Simulation summary

At the PBEsol+DMFT level, KNaTc2Cl12 in R-3m shows a largest lasting moment of a d shell in the paramagnet of 1.765 μB, a largest instantaneous moment of a d shell of 2.340 μB and a mass enhancement of the quasiparticles of 2.677.
At the PBEsol+DMFT level, a (010) slab of TaV2N in No. 12 (4.4-Å-thick slab) shows a largest lasting moment of a d shell in the paramagnet of 0.310 μB, a largest instantaneous moment of a d shell of 1.867 μB and a mass enhancement of the quasiparticles of 1.296.
At the PBEsol+DMFT level, Co2AgCu in No. 139 shows a largest lasting moment of a d shell in the paramagnet of 1.512 μB, a largest instantaneous moment of a d shell of 1.814 μB and a mass enhancement of the quasiparticles of 7.410.
At the PBEsol+DMFT level, a neutral missing W atom (site 1 of 2) in HfW2TiO8 in No. 44 (calculated in a cell of 36 atoms) shows a largest lasting moment of a d shell in the paramagnet of 0.074 μB and a largest instantaneous moment of a d shell of 1.190 μB.
At the PBEsol+DMFT level, a (001) slab of orthorhombic SmVO3 (5.4-Å-thick slab) shows a largest lasting moment of a d shell in the paramagnet of 1.763 μB and a largest instantaneous moment of a d shell of 2.088 μB.
At the PBEsol+DMFT level, Mn3Fe2Co2 in R-3m shows a largest lasting moment of a d shell in the paramagnet of 0.675 μB, a largest instantaneous moment of a d shell of 2.146 μB and a mass enhancement of the quasiparticles of 1.774.
According to PBEsol+DMFT, a (010) slab of cobalt arsenide sulfide in No. 31 (4.5-Å-thick slab) has a largest lasting moment of a d shell in the paramagnet of 0.392 μB, a largest instantaneous moment of a d shell of 1.438 μB and a mass enhancement of the quasiparticles of 1.729.
According to PBEsol+DMFT, the (100) surface of YMoO3 in Pnma (8.8 Å film) (remark: not the ground state) has a largest lasting moment of a d shell in the paramagnet of 2.648 μB and a largest instantaneous moment of a d shell of 2.849 μB.
At the PBEsol+DMFT level, NbIr in No. 62 shows a largest lasting moment of a d shell in the paramagnet of 0.090 μB, a largest instantaneous moment of a d shell of 1.715 μB and a mass enhancement of the quasiparticles of 1.074.
According to PBEsol+DMFT, a neutral missing Nb atom in Zr2TaNbN4 in No. 156 (calculated in a cell of 32 atoms) has a largest lasting moment of a d shell in the paramagnet of 0.068 μB and a largest instantaneous moment of a d shell of 1.557 μB.
At the PBEsol+DMFT level, Ge replacing Ga in Co7Ga in No. 225 (substitution level 1/4) shows a largest lasting moment of a d shell in the paramagnet of 0.774 μB and a largest instantaneous moment of a d shell of 1.632 μB.
At the PBEsol+DMFT level, Zn replacing Mn in ZrMnGe2 in No. 129 (substitution level 1/8) (remark: doubtful: the result may owe much to the strain of another method's geometry) shows a largest lasting moment of a d shell in the paramagnet of 3.083 μB and a largest instantaneous moment of a d shell of 3.376 μB.